Calculated properties

At the MACE-MPA-0 (machine-learned potential) level, Fe4Co3Pt (space group Cmmm, orthorhombic) (uniaxial strain ∥ [010]: +1%) shows an E_strain of 0.360 meV atom⁻¹ and an applied uniaxial stress (σ > 0 for tension) of 0.910 GPa.
According to DFT-LDA, HfSnSSe3 (space group P3m1) has an electron band mass of 0.37 m₀.